α-cristobalite SiO₂(101) surface with 4.9 single silanol groups per nm², band of the bend of OH bonded to Hf and Si (one mode per cell) at the reacting site before the step O-HfCl3* + iPrOH → O-HfCl2(OiPr)* + HCl (earlier: HfCl4 binds at O-H and loses Cl as HCl), 1.6 nm² per periodic cell
functional: PBEsol
remark: not checked against measurements; rough, from few k-points
per-cell infrared absorption intensity summed over x and y in the surface plane: 89 km/mol